{"compound": "gaseous SiF3(OEt)⁻", "system": "doublet, anion of: ethoxytrifluorosilane", "method": "ωB97X-D3(BJ)", "remark": "the ion is at best metastable", "largest angle subtended at Si by F and O [degrees]": 165}
{"compound": "[Al(C2H3O2)(H2O)5]²⁺ complex in water", "system": "octahedral, singlet, ligand bound by 1 carboxyl O; ligand, in any protonation state: acetate", "method": "ωB97M-V/SMD//B3LYP-D4 with 12 explicit outer waters", "combined IAO charge of all outer-sphere H2O molecules [e]": 0.75}
{"compound": "(10-10) 180° domain wall in wurtzite Al0.741Ca0.130Si0.130N", "system": "the zigzag inversion boundary IDB*, one random arrangement of 216 sites", "method": "LDA on r2SCAN+rVV10 geometries", "remark": "not checked against measurements", "DW energy [mJ/m²]": 164, "mean Eb for domain wall motion by one step, wall kept flat [mJ/m²]": 578}
{"compound": "the aqueous equilibrium [Sn(H2O)5]²⁺ + CH2N5⁻ ⇌ [Sn(CH3N5)(OH)(H2O)2]⁺ + 2 H2O", "system": "ligand, in any protonation state: 5-aminotetrazolate", "method": "PBE0-D3(BJ)/SMD//B3LYP-D4 with no outer waters", "remark": "the same calculation in ωB97M-V/SMD missed its lab check; the method's mean absolute error on like measurements is 8.8 log units", "log K for binding at 25 °C": 12.6}
{"compound": "amorphous Ga2O3", "system": "O atom (bonded to 3 Ga; 3.22 Å from the defect) at an O vacancy holding one H (charge -1; as H on metal; the missing O was bonded to 3 Ga; nearest metals Ga at 1.3 Å, Ga at 1.8 Å, Ga at 2.5 Å, Ga at 3.0 Å and Ga at 3.1 Å)", "method": "r2SCAN", "remark": "such values missed their lab check; a learned potential made the glass; metals trap two of the electrons, and in HSE06 such forms are almost never as stable as charge +1", "C_Q (e²qQ/h) of ¹⁷O [MHz]": 5.50, "asymmetry ηQ of the quadrupole coupling tensor": 0.70}
{"compound": "gas-phase dissociation Se(iPr)Cl⁻ → Se(iPr) + Cl⁻", "method": "ωB97M-V//ωB97X-D3(BJ)", "remark": "not checked against measurements", "ΔE of dissociation at 0 K [eV]": 0.58}
{"compound": "HfO2:Si (9.38 cat%) in the monoclinic P21/c phase", "system": "stress-free, one quasi-random Hf29Si3O64 cell", "method": "r2SCAN+rVV10", "remark": "the monoclinic phase is strongly distorted", "β angle [degrees]": 98.0, "unit-cell volume per cation site [Å^3]": 33.71}
{"compound": "gas-phase reaction As(SiH3)Cl2 → AsCl2 + SiH3", "method": "PBE0-D3(BJ)", "As-L bond length in the reactant (L = leaving ligand, bound through Si) [Å]": 2.395, "sum of Wiberg-Mayer bond orders to the leaving ligand": 0.95, "relaxed bond force constant k_relaxed for the bond that dissociates [N/m]": 153, "q_Bader(leaving ligand) in the reactant [e]": 0.48, "electronic dissociation energy with fragments kept at their geometries in the reactant [kJ mol⁻¹]": 241}
{"compound": "Lu-doped InGaZnO4 (R3m, 11.1% of In sites substituted, 1.4×10²¹ cm⁻³)", "system": "crystal with Ga and Zn in separate layers, periodic array of neutral dopants, at the undoped r2SCAN lattice, no spin-orbit coupling", "method": "LAK on r2SCAN geometries", "remark": "not checked against measurements", "electron–dopant scattering potential (rms matrix element × cell volume) for states 0.73 Å⁻¹ apart and 1.51 eV from the band edge [eV Å³]": 29}
{"compound": "a-InGaZnO (In:Ga:Zn = 4:2:3)", "system": "Zn atom (bonded to 4 O; 2.63 Å from the defect) at an O vacancy (charge +2; the missing O was bonded to 2 In and 1 Ga; nearest metals In at 2.3 Å, In at 2.3 Å, Ga at 2.4 Å, Zn at 2.6 Å and Zn at 3.4 Å)", "method": "r2SCAN", "remark": "such values missed their lab check; a learned potential made the glass", "zinc-67 quadrupolar coupling C_Q [MHz]": 20.7, "asymmetry ηQ of the quadrupole coupling tensor": 0.44}
{"compound": "amorphous indium-gallium oxide (1:2 In:Ga)", "system": "O atom (of a hydroxyl; neighbours Ga at 1.89 Å (which has 4 O), Ga at 2.00 Å (5 O); H at 0.973 Å; 0.97 Å from the defect) at an O vacancy holding two H (charge +2; as one H on metal and a hydroxyl; the missing O was bonded to 4 Ga; nearest metals Ga at 1.8 Å, Ga at 2.0 Å, Ga at 2.2 Å, Ga at 2.2 Å and Ga at 3.3 Å)", "method": "r2SCAN ΔSCF", "remark": "a learned potential made the glass; without the cell's charged background, about 0.2 eV higher per unit of positive charge", "XPS chemical shift ΔEb of the O 1s level relative to its mean in the defect-free film [eV]": 1.94}
{"compound": "slab model of the monoclinic HfO2 (100) surface (P21/c, free-standing, 6 cation layers)", "system": "in-plane lattice relaxed, with areas as cut, bare", "method": "one-shot HSE06 on r2SCAN+rVV10 orbitals and geometries", "remark": "not checked against measurements", "specific surface energy (mean of both faces) [J m-2]": 1.82, "energy difference E − Em (m: bulk monoclinic P21/c phase) [meV per cation]": 515.8}
{"compound": "Br adatom on free-standing monolayer h-BN", "method": "rev-vdW-DF2", "remark": "not checked against measurements", "energy of formation when neutral, from solid bromine [eV]": 0.98}
{"compound": "gas-phase dissociative electron attachment e⁻ + Zn(CH2SiMe3)Cl → ZnCl + CH2SiMe3⁻", "method": "r2SCAN-D4//ωB97X-D3(BJ)", "remark": "not checked against measurements", "minimum energy thermochemically required for the reaction at 0 K [eV]": 2.37}
{"compound": "Au", "space_group": "Fm-3m", "system": "H trapped at a vacancy, H next to 3 Au", "method": "r2SCAN", "energy quantum of the softest of the three localised hydrogen vibrations with the host held fixed [meV]": 99, "ħω_2 of H in the frozen host (ω1 ≤ ω2 ≤ ω3) [meV]": 101, "ħω_max of the three H modes (fixed host) [meV]": 101}
{"compound": "RuCp2 adsorbed on a free monolayer of WS2", "system": "coverage 0.72 per nm², intact", "method": "r2SCAN+rVV10", "Bader charge on the adsorbate (net, positive for electron loss) [e]": 0.03, "E_vac(after adsorption) − E_vac(before adsorption) [eV]": -0.18}
{"compound": "OH-terminated monoclinic ZrO2(-111) (4.5 bridging OH nm⁻²)", "system": "band of the umbrella of CH3 bonded to Si (3 modes per cell) at the reacting site after the step O-H* + SiMe3(NMe2) → O-SiMe3* + HNMe2, 1.3 nm² cell", "method": "PBEsol", "remark": "such values missed their lab check in r2SCAN+rVV10; the product may have lower forms", "mean harmonic wavenumber weighted by IR intensity [cm^-1]": 1209}
{"compound": "NiAl", "space_group": "Pm-3m", "system": "free-standing 0.61 nm thick (110) film, 3 atomic layers, with 8.6 F atoms/nm² adsorbed in an ordered layer on the top face", "method": "RPBE on rescaled r2SCAN geometries", "remark": "this method missed its lab check on elements' work functions", "average work function of the top and bottom surfaces [eV]": 4.84}
{"compound": "a Se vacancy near the interface of h-BN on monolayer WSe2", "system": "1.6 Å into the monolayer WSe2 from interface 2, at a site bonded to 3 W, Fermi level at the VBM of monolayer WSe2, against trigonal Se", "method": "HISS", "remark": "one site in one model; not converged with the cell's size; not checked against measurements", "formation energy for a defect charge of 0 [eV]": 3.17, "formation energy for a defect charge of -1 [eV]": 4.37}
{"compound": "beta-Si3N4", "space_group": "P63/m", "system": "P on Si's site next to a vacancy of N, charge +1, spin 1/2, on the N site with 3 Si at a mean 1.74 Å, about C1 symmetry, nucleus: N with 1 P at 1.68 Å and 2 Si at 1.75 to 1.77 Å, 1.68 Å from the atom with the most spin", "method": "PBEsol on HSE06 geometries", "remark": "this charge is never the stable one", "isotropic part of the nitrogen-14 hyperfine tensor [MHz]": 14.4, "¹⁴N dipolar HFCC A_dip (A∥ = A_iso + 2A_dip) [MHz]": 2.25, "quadrupolar coupling constant CQ for nitrogen-14 [MHz]": -2.83, "Voronoi atomic spin population ρ [electrons]": 0.044}
{"compound": "a-InGaZnO (In:Ga:Zn = 1:1:2)", "system": "In atom (bonded to 6 O; 3.99 Å from the defect) at interstitial H (charge -1; as H on metal; nearest metals Ga at 1.6 Å, Zn at 1.9 Å, Zn at 2.3 Å, In at 3.0 Å and Zn at 3.2 Å)", "method": "LAK on r2SCAN geometries", "remark": "such values missed their lab check, which had only other elements; a learned potential made the glass; usually not the lowest form at this charge; includes a lasting rearrangement of the glass; the sign means little, as η is near 1", "QCC C_Q for In-115 [MHz]": 221}
{"compound": "reduced-density amorphous InGaZnO4 (ρ = 5.53 g cm⁻³)", "system": "O atom (of a hydroxyl; neighbours In at 2.19 Å (which has 6 O), In at 2.20 Å (6 O); H at 0.965 Å; 0.97 Å from the defect) at interstitial H (charge +1; as a hydroxyl; nearest metals In at 2.7 Å, In at 2.7 Å, Ga at 2.9 Å, In at 3.6 Å and Ga at 4.0 Å)", "method": "HSE06 ΔSCF on r2SCAN geometries", "remark": "a learned potential made the glass; without the cell's charged background, about 0.2 eV higher per unit of positive charge", "XPS chemical shift ΔEb of the O 1s level relative to its mean in the defect-free film [eV]": 1.11}
{"compound": "the aqueous cleavage of the Y-O bond of YF2(H2O)-OY(OH)2(H2O) (a cluster model of Y2O3) by F⁻", "system": "3 further explicit waters, etchant at 1 mol/L, a path on which the metal first binds the new group", "method": "LC-ωPBE-D3(BJ)/SMD//B3LYP-D4", "remark": "this method missed its lab check; the change with temperature is unreliable; the metal has fewer neighbors than in many solids, so may react far more easily than its film; the metal may hold too few waters; ωB97M-V's barriers on metals are below measured ones; forms with a further bridge, which can be much lower, were left out", "log10 k (Eyring, per bond, k in s⁻¹, 80 °C, 1 M etchant)": 6.4}
{"compound": "first transition state in the aqueous cleavage of the Ge-O bond of Ge(OH)3-OGeH3 (a cluster model of GeO2) by acid hydrolysis with H3O⁺", "system": "3 further explicit waters, etchant at 1 mol/L, associative path; at this point: Ge-O forms and H transfer", "method": "ωB97M-V/SMD//B3LYP-D4", "Wiberg bond order (WBO) of the germanium–oxygen bond to the leaving group": 0.58, "q_IAO(central Ge) [e]": 1.75, "IAO-derived partial atomic charge on the O being displaced [e]": -0.82, "WBI(Ge–O, forming)": 0.26}
{"compound": "gas-phase reaction Al(OSiMe3)3 → Al(OSiMe3)2 + OSiMe3", "method": "PBE0-D3(BJ)", "remark": "not checked against measurements", "BDE at 298 K [kJ mol⁻¹]": 536.6, "reaction entropy at 298 K and 1 bar [J/(mol K)]": 202}
{"compound": "a shorted capacitor of monoclinic (P21/c) ZrO2 (001) between Si-ended CoSi2(001) electrodes", "system": "8 cation planes thick, clamped to the polar phase's lattice, twofold axis a along the polar phase's long axis, fluorite-type CoSi2 strained to fit the film, abrupt single-domain model", "method": "PBEsol with a finer k-mesh on r2SCAN+rVV10 geometries", "remark": "not checked against measurements", "E(capacitor) − E(same capacitor, polar film) [meV per formula unit]": -33}
{"compound": "isolated neutral Tc–La atom pair", "system": "lowest electronic state found, relative to the separate atoms", "method": "scalar-relativistic ωB97M-V", "remark": "not checked against measurements", "V(r = 0.35 Å) [eV]": 8977.1, "V(r = 0.4 Å) [eV]": 6193.7, "V(r = 0.45 Å) [eV]": 4461.1, "V(r = 0.5 Å) [eV]": 3296.7, "V(r = 0.6 Å) [eV]": 1860.2, "V(r = 0.7 Å) [eV]": 1070.5}
{"compound": "Al2O3/Si(001) interface with a nearby oxygen vacancy", "system": "4.3 Å into the amorphous Al2O3 from interface 1, the upper (001) face of Si against Al2O3, at a site bonded to 3 Al", "method": "HISS", "remark": "one site in one model; a metastable level in HSE06; includes a wider rearrangement of the stack; an unsure charge correction; the same calculation in HSE06 missed its lab check", "Fermi energy relative to the Si VBM at which charge states +1 and 0 are equally stable [eV]": 1.28}
{"compound": "bulk Ge (Fd-3m) containing In_Ge defects at a site fraction of 1.56% (6.8×10²⁰ cm⁻³)", "system": "periodic array of neutral dopants, at the undoped r2SCAN lattice, no spin-orbit coupling, conduction band edge taken at L", "method": "HSE06 on r2SCAN geometries", "remark": "not checked against measurements; the band edge that is followed isn't the host's outermost in this method", "computed host Eg without dopants [eV]": 0.734}
{"compound": "silicon (001) (clean, 2x1 reconstruction)", "system": "band of the bend of SiH bonded to three Si (2 modes per cell) at the reacting site after the step SiH3CH3(g) → SiH2CH3* + H* (at neighbouring atoms of two dimers in one row (bare Si and bare Ge)), 2.4 nm² cell", "method": "PBEsol", "remark": "not checked against measurements; the product may have lower forms", "IR intensity per cell with the field normal to the surface [km/mol]": 0.1}
{"compound": "Ga filling a single Ni vacancy 3.8 Å beneath the δ-Ni2Si(100) surface with Ni termination", "system": "axes b < a < c, Ga relaxes off the site", "method": "rev-vdW-DF2", "remark": "this method missed its lab check on pure metals; the clean slab may be magnetic; a host atom moved far off its site", "incorporation energy of Ga in place of Ni (Ga supplied by gaseous GaH3 minus 3/2 H2, removed atom added to the ferromagnetic Ni crystal) [eV]": -0.34}
{"compound": "amorphous SiO2 with 4.1 OH per nm²", "system": "reaction O-[C4H12NSi]* + Hf(MeCp)2Me2 → O-Hf(MeCp)2Me* + [C4H12NSi]Me (Hf(MeCp)2Me2 = dimethylbis(methylcyclopentadienyl)hafnium) at a full inhibitor layer of bis(dimethylamino)dimethylsilane (bound by SiMe2(NMe2)2 + H* → SiC4H12N* + C2H7N; 2.1 per nm²), 1.45 nm² cell, gas at 10 Pa", "method": "transition-state theory on optB88-vdW//r2SCAN+rVV10", "remark": "not checked against measurements; a higher saddle may lie on the way; from a constrained structure, not a true saddle; one patch of a glass that a learned potential made; the slab has a lower form; with estimated vibrations", "common logarithm of the net per-site reaction rate in s⁻¹ at 150 °C, competition from other reactions ignored": -23.7, "common logarithm of the net per-site reaction rate in s⁻¹ at 250 °C, competition from other reactions ignored": -19.7, "common logarithm of the net per-site reaction rate in s⁻¹ at 350 °C, competition from other reactions ignored": -17.0}